Compound & Space group & System & Method & Remark & Result \\
\hline
LaZn$_2$GaGe(010) surface & Imm2 & 4.3 Å film & HSE & - & near-Fermi-level density of states (DOS, window half-width ≈ 0.2 eV) 0.800 states/eV per atom \\
Hf2ZrIrAu2Al3 & Amm2 & (010) surface, 17.5 Å film & r2SCAN+SOC & - & near-Fermi-level density of states (DOS, window half-width ≈ 0.2 eV) 0.487 states/eV per atom \\
ZrTi$_2$VN$_4$(11-20) surface & R-3m & 7.5 Å film & HSE & - & near-Fermi-level density of states (DOS, window half-width ≈ 0.2 eV) 0.338 states/eV per atom \\
Ti$_2$Sn$_3$SSe$_9$ & Cm & free-standing 2D crystal, 2 layers & HSE06+D3(BJ) & - & near-Fermi-level density of states (DOS, window half-width ≈ 0.2 eV) 0.172 states/eV per atom \\
GaSb & I-4m2 & - & LDA & - & near-Fermi-level density of states (DOS, window half-width ≈ 0.2 eV) 0.404 states/eV per atom; mean Fermi speed 11.70 10⁵ m/s \\
Ni$_3$InAl$_2$ & P4/mmm & - & GGA-PBEsol & - & near-Fermi-level density of states (DOS, window half-width ≈ 0.2 eV) 0.370 states/eV per atom; isotropic shear modulus μ (Hill approximation) 69.04 GPa; modulus of elasticity (Hill average) 180.7 GPa; C$_{11}$ 212.3 GPa; C$_{12}$ 140.5 GPa; C$_{13}$ 119.0 GPa \\
YRhAl$_4$Ge$_2$(11-20) surface & R-3m & 4.1 Å film & HSE & - & near-Fermi-level density of states (DOS, window half-width ≈ 0.2 eV) 0.189 states/eV per atom \\
IrPtGe$_2$(010) surface & P2$_1$/m & 7.4 Å film & r²SCAN & - & near-Fermi-level density of states (DOS, window half-width ≈ 0.2 eV) 0.471 states/eV per atom \\
CeIr2Sn2 & P4/nmm & - & TASK & - & near-Fermi-level density of states (DOS, window half-width ≈ 0.2 eV) 0.706 states/eV per atom; spin polarization P close to the Fermi level 40.12 %; highest spin moment of any atom 0.885 μB \\
alpha-FeSi$_2$(110) surface & - & 5.7 Å film & optB86b-vdW & - & near-Fermi-level density of states (DOS, window half-width ≈ 0.2 eV) 0.828 states/eV per atom \\
Ni$_2$Cu$_7$ & P-31m & - & r²SCAN & - & near-Fermi-level density of states (DOS, window half-width ≈ 0.2 eV) 0.507 states/eV per atom \\
Ba$_5$Ca(110) surface & P4/mmm & 10.3 Å film & GGA-PBEsol & - & near-Fermi-level density of states (DOS, window half-width ≈ 0.2 eV) 1.452 states/eV per atom \\
Pt$_2$PdNi$_6$(100) surface & P4$_2$/mnm & 3.8 Å film & PBEsol+SOC & - & near-Fermi-level density of states (DOS, window half-width ≈ 0.2 eV) 1.739 states/eV per atom; highest spin moment of any atom 0.900 μB; magnitude of the largest atomic orbital magnetic moment 0.135 μB \\
AgF$_3$(100) surface & Pnma & 8.6 Å film & SOGGA & - & near-Fermi-level density of states (DOS, window half-width ≈ 0.2 eV) 0.356 states/eV per atom \\
BaCaSb & P4/nmm & (100) surface, 7.4 Å film & r2SCAN+D3(BJ)+SOC & - & near-Fermi-level density of states (DOS, window half-width ≈ 0.2 eV) 0.971 states/eV per atom \\
Fe$_3$Co$_2$Ni(110) surface & P4mm & 5.2 Å film & GGA-PBEsol & - & near-Fermi-level density of states (DOS, window half-width ≈ 0.2 eV) 1.139 states/eV per atom; spin polarization P close to the Fermi level -67.51 %; highest spin moment of any atom 2.931 μB \\
MgFe$_6$Ge$_4$ & - & (0001) slab, about 13 Å thick (on the ordered crystal's own axes) & vdW-DF-C09 & - & near-Fermi-level density of states (DOS, window half-width ≈ 0.2 eV) 0.870 states/eV per atom; spin polarization P close to the Fermi level -41.53 %; highest spin moment of any atom 1.921 μB \\
Au$_2$Cu$_8$Si & - & (100) slab, about 13 Å thick (on the ordered crystal's own axes), with Ag for the outermost Au & HSE & doubtful & near-Fermi-level density of states (DOS, window half-width ≈ 0.2 eV) 0.236 states/eV per atom \\
Ir$_2$Rh$_7$(11-20) surface & P-31m & 4.6 Å film & HSE & doubtful & near-Fermi-level density of states (DOS, window half-width ≈ 0.2 eV) 0.895 states/eV per atom \\
YNi$_2$In(10-10) surface & P6$_3$/mmc & 7.5 Å film & r2SCAN+rVV10 & - & near-Fermi-level density of states (DOS, window half-width ≈ 0.2 eV) 0.677 states/eV per atom \\
CaZr$_4$Zn$_5$(101) surface & P4/mmm & 6.6 Å film & r2SCAN+rVV10 & - & near-Fermi-level density of states (DOS, window half-width ≈ 0.2 eV) 1.053 states/eV per atom \\
MnAu$_2$Ga(110) surface & Fm-3m & 4.5 Å film & HSE & - & near-Fermi-level density of states (DOS, window half-width ≈ 0.2 eV) 0.279 states/eV per atom; highest spin moment of any atom 4.583 μB \\
Sc$_2$Ir$_6$B(111) surface & Fm-3m & 13.8 Å film & HSE12s & - & near-Fermi-level density of states (DOS, window half-width ≈ 0.2 eV) 0.547 states/eV per atom \\
Rh2MoO6 & P42/mnm & (001) surface, 9.0 Å film & r²SCAN & - & near-Fermi-level density of states (DOS, window half-width ≈ 0.2 eV) 0.339 states/eV per atom \\
WSiC$_2$(11-20) surface & R3m & 7.7 Å film & GGA-PBEsol & - & near-Fermi-level density of states (DOS, window half-width ≈ 0.2 eV) 0.406 states/eV per atom \\
SrMg$_2$Zn$_2$In$_2$(11-20) surface & R-3m & 6.9 Å film & r²SCAN & doubtful & near-Fermi-level density of states (DOS, window half-width ≈ 0.2 eV) 0.372 states/eV per atom \\
Cu$_2$InSi(001) surface & P2$_1$/m & 12.5 Å film & N12 & - & near-Fermi-level density of states (DOS, window half-width ≈ 0.2 eV) 0.366 states/eV per atom \\
MgSn$_2$(100) surface & C2/m & 9.5 Å film & r²SCAN & - & near-Fermi-level density of states (DOS, window half-width ≈ 0.2 eV) 0.431 states/eV per atom \\
Ti$_2$CrZn(110) surface & P4/mmm & 8.7 Å film & TM & - & near-Fermi-level density of states (DOS, window half-width ≈ 0.2 eV) 1.344 states/eV per atom \\
HfTaSe$_2$Te$_2$ & C2/m & free-standing 2D crystal, 1 layer & HSE06+D3(BJ) & doubtful & near-Fermi-level density of states (DOS, window half-width ≈ 0.2 eV) 0.390 states/eV per atom \\
HfTiSiGe(010) surface & P2$_1$/m & 7.4 Å film & r²SCAN & - & near-Fermi-level density of states (DOS, window half-width ≈ 0.2 eV) 0.583 states/eV per atom \\
Pd$_5$NiGeSi$_2$ & Amm2 & - & HSE03 & - & near-Fermi-level density of states (DOS, window half-width ≈ 0.2 eV) 0.176 states/eV per atom \\